Calculated properties

VCr, (010) film, about 10 Å thick ({110} on the underlying cubic axes), with Mo for the outermost Cr
functional: DFT-PBEsol
E_vac − E_F: 4.96 eV